Simulation summary

We ran r2SCAN+rVV10 on a parallel bilayer of CdBr2 midway between AbC AbC and AbC BcA stacking (stacking listed bottom to top, anions in uppercase) (remark: not checked against measurements) and found that its energy difference ΔE from the AbC AbC configuration is 13.37 meV per unit cell and its distance from the top atomic plane of the lower layer to the bottom atomic plane of the upper layer is 3.314 Å.